At the B2GP-PLYP-D3(BJ)//ωB97X-D3(BJ) level, the gas-phase ion-pair formation e⁻ + AlMe2(OCH2CF3) → AlMe2⁺ + OCH2CF3⁻ + e⁻ (remark: not checked against measurements) shows a reaction threshold energy from thermochemistry at 0 K of 8.83 eV.

According to B2GP-PLYP-D3(BJ)//ωB97X-D3(BJ), the gas-phase dissociative ionization e⁻ + CHClI2 → CHI2⁺ + Cl + 2 e⁻ (remark: this method's mean absolute error is over its lab check's limit) has a reaction threshold energy from thermochemistry at 0 K of 10.74 eV.